DFT results

The (0001) face of Li3HoSb2 (lithium holmium antimonide) in P-3m1 (a half layer of Li termination above Li and Sb) was studied in r2SCAN, where its tensile surface stress τ averaged over in-plane directions equals 0.0 N/m. BaP4Te2(100) in Pnma (Te termination above Ba) was studied in r2SCAN+rVV10, where its tensile surface stress τ averaged over in-plane directions equals 0.4 N/m.